* rock-salt InN [Fm-3m]: DFT-PBEsol formation energy 0.14 eV/atom; vs observed: InN (wurtzite, P63mc): formation enthalpy -17.6 kJ/mol, or -0.0912 eV/atom (298 K)
* PdNiSn$_2$ [P$\bar{3}$m1]: revTPSS (remark: doubtful: it includes the strain energy of another functional's geometry) formation energy -0.43 eV/atom
* GeZrO$_4$ [Cmmm]: MACE-MPA-0 (machine-learned potential) formation energy -2.56 eV/atom
* In$_4$P$_3$As [Pm]: PET-MAD-S 1.6+D3(BJ) (machine-learned potential) formation energy -0.35 eV/atom
* PtSeTe [P3m1], P3m1 order with 75% unlike pairs: r²SCAN+rVV10 (remark: doubtful: it includes the strain energy of another functional's geometry) formation energy -0.42 eV/atom
* SnReS4, sheet: MACE-MPA-0 (machine-learned potential) formation energy -0.18 eV/atom
* LiHTaNbO6 [R3]: DFT-PBE formation energy -2.25 eV/atom
* Al$_2$PAs [Cc]: MACE-MPA-0 (machine-learned potential) formation energy -0.56 eV/atom